| Compound | Symmetry | Method | Orientationally averaged effective hole mass (harmonic average) [m_0] | E_mix (ref. Cs2CaH4 and Rb2CaH4, both I4/mmm) [meV atom⁻¹] |
|---|---|---|---|---|
| Ca2RbCs3H8 | Amm2 | r2SCAN | 1.247 | 2.682 |